DFT results

With DFT (PBEsol), we obtain for Pb2HfTiO6 (space group Amm2) a calculated largest energy gap near the Fermi level of 2.683 eV and a calculated gap between the highest occupied and lowest unoccupied levels of 2.683 eV.
Calculations on a neutral Pb vacancy (next to 6 S) in Pb2SnS2Se (space group P3m1) (under +1% of biaxial strain in the (0001) plane, 24-atom cell, from the pure elements) with MS2 (remark: doubtful: it includes the strain energy of another functional's geometry) yield a defect formation energy of 0.95 eV.
With hybrid DFT (HSE06), we obtain for In-site Zn (next to 1 In and 3 Te) in In2Ga2STe3 (space group #156) (1 of 8 replaced) a calculated largest energy gap near the Fermi level of 1.020 eV and a calculated gap between the highest occupied and lowest unoccupied levels of 0.000 eV.
Calculations on a (100)-oriented film of TiSi (titanium silicide) (approximately 10 Å thick, with V on the outermost Si sites) with DFT (PBE) yield a work function of 3.68 eV.